We ran DD-r²SCANH with spin-orbit coupling on LuThO3I [P4/nmm] and found that its excess of the least direct gap over the band gap by DD-r2SCANH is 0.18 eV.